First-principles data

ordered ScTa0.5Nb0.5O4 (#3) / PBEsol / mean distance from Sc to its 8 nearest neighbours 2.381 Å